Calculated properties

According to r²SCAN+rVV10 on rescaled rev-vdW-DF2 geometries, a subsurface N interstitial in TiSi(210) (Si/Ti termination) (axes b < c < a, the most weakly bound atom of an adsorbed layer of 10.3 N atoms/nm² (10 per cell), with the others left on the surface, most stable site 2.15 to 4.3 Å deep) (remark: the same calculation in rev-vdW-DF2 missed its lab check on pure metals; the layer reconstructs the surface, and other reconstructions may be lower; reference state: metastable, as a structure with one of the layer's atoms under the surface lies lower) has an energy referenced to nitrogen adsorbed on the surface of 0.85 eV.
At the RPBE on rescaled rev-vdW-DF2 geometries level, subsurface interstitial N under the Si-terminated TaSi2(10-12) surface (the most weakly bound atom of an adsorbed layer of 4.9 N atoms/nm² (5 per cell), with the others left on the surface, most stable site up to 2.15 Å deep) (remark: the same calculation in rev-vdW-DF2 missed its lab check on pure metals) shows an energy referenced to nitrogen adsorbed on the surface of 0.59 eV.